Calculated properties

Formula; Symmetry; System; Method; Result
CuSbTe2; R3m, #160; -; PBE+D3; density of states within about 0.2 eV of the Fermi level 0.374 states/eV per atom
α-Hf; -; -; DFT (PBEsol); "resistivity times mean free path, ρλ (in the basal plane) 15.04 10⁻¹⁶ Ω m²; resistivity times mean free path, ρλ (along c) 11.26 10⁻¹⁶ Ω m²"
LiScTe2; R-3m, #166; -; PET-OMat-S (machine-learned potential); "elastic constant C44 18.37 GPa; Poisson's ratio (Hill average) 0.240; longitudinal speed of sound in a polycrystal 3.632 km/s; transverse speed of sound in a polycrystal 2.123 km/s; elastic Debye temperature 236.1 K"
WHfS2Se2; Pm, #6; -; r2SCAN+D3(BJ); density of states within about 0.4 eV of the Fermi level 0.462 states/eV per atom
TaSi3Ge4; P-4m2, #115; -; GFN1-xTB (tight binding); bulk modulus 78 GPa
Al3Ga4As7; R3m; -; DFT (PBE); electron effective mass 0.04 m_e
In3Ag5O4; Cmmm, #65; -; DFT (PBE); volume 17.7 Å³/atom
GaTe; -; 2D form, uniaxial strain ε_yy = +6%, y in-plane and ⊥ shortest lattice vector; WC; hole mass (harmonic mean over directions) 1.320 m_e